DFT results

Crystal, Space group, Case, Theory, Remark, Isotropic ¹³⁷Ba hyperfine coupling a [MHz], Axial ¹³⁷Ba hyperfine coupling b (A∥ = a + 2b) [MHz]
monoclinic HfO2, "P2_1/c, #14", "zirconium-for-hafnium substitution paired with a barium-for-hafnium substitution, charge -1, spin 1/2, about C1 symmetry, nucleus: Ba with 8 O at 2.38 to 3.28 Å, part of the defect, 4.43 Å from the atom with the most spin", r2SCAN on HSE06 geometries, this charge is never the stable one; the isotropic part lacks core polarization, 96.0, 30.8